Calculated properties

We ran DD-RSH-CAM on an interstitial phosphorus atom in 2H-MoS₂ (space group P6₃/mmc) and found that its shortest P–S separation, defect charge 0 is 1.92 Å and its shortest P–S separation, defect charge -1 is 1.89 Å. When an interstitial phosphorus atom in CdI2-type HfS₂ is calculated with r2SCAN+rVV10 (remark: the guest may have taken a host atom's site), the shortest P–S separation, defect charge +3 is 2.15 Å.